With HSE06 ΔSCF on r2SCAN+rVV10 geometries, we obtain for a C atom (in C12H33HfN4; bonded to 2 H, N and C; C-N 1.48 Å, C-C 1.51 Å) of reacted Hf(NEtMe)4 (turned into C12H33HfN4 (with H from the slab, on O)) on SiO2(0001) (α-quartz, 9.7 geminal silanols/nm²) (adsorbate coverage of 0.70 per nm²) (remark: its lab check passed, but had no case like this; other products may be lower) an E_B(C 1s) (adsorbate-free surface E_vac = 0, calibrated to one experimental line) of 291.60 eV.